When Ir5LiAl4 (space group P4/mmm) is calculated with DFT-r2SCAN, the formation energy per atom is -0.88 eV per atom.

When MgLu₃O (space group Pm3̄m) is calculated with MACE-MPA-0 (machine-learned potential), the min. optical phonon freq. at Γ (imag. as negative) is 80.86 1/cm.